Computed values

compound	space group	method	compression modulus [GPa]
Cu8Mn	I4/mmm, #139	r2SCAN+rVV10	158